DFT results

## Sr₄Sb₂O in No. 122
HSE06 with spin-orbit coupling results
calculated VBM–CBM gap: 1.10 eV

## Na3LiPt4As4S8 in P1
rev-vdW-DF2 results
calculated VBM–CBM gap: 1.50 eV